{"compound": "amorphous SiO2 surface with 4.1 OH groups per nm²", "system": "band of the C-C stretch of CH bonded to two C and Hf (the lower in wavenumber of 2 such; one mode per cell) at the reacting site after the step O-H* + O-Hf(C5H5)(NMe2)2* → (O)2Hf(C5H5)(NMe2)* + HNMe2 (earlier: HfCp(NMe2)3 binds at O-H and loses NMe2 as HNMe2), in-plane cell area of 1.5 nm²", "method": "DFT (PBEsol)", "remark": "such values missed their lab check in r2SCAN+rVV10; one small patch, and a learned potential made the glass; the product may have lower forms", "band position (harmonic approximation) [cm⁻¹]": 1134}
{"compound": "Ru(0001) (clean)", "system": "band of the antisymmetric deformation of CH3 bonded to Ru and Si (the lower in wavenumber of 2 such; 2 modes per cell) at the reacting site after the step SiHMe3 → SiMe3* + H*, in-plane cell area of 1.0 nm²", "method": "DFT (PBEsol)", "remark": "such values missed their lab check in r2SCAN+rVV10; the product may have lower forms", "mean harmonic wavenumber weighted by IR intensity [cm⁻¹]": 1224}
{"compound": "otherwise hydrogen-saturated 2×1 silicon (001) surface", "system": "band of the symmetric Ge-H stretch of GeH3 bonded to Ge (one mode per cell) at the reacting site after the step Ge2H6(g) → GeH3* + GeH3* (at the two atoms of one dimer (bare Si and bare Ge)), in-plane cell area of 2.4 nm²", "method": "rev-vdW-DF2", "remark": "the product may have lower forms", "band position (harmonic approximation) [cm⁻¹]": 2040}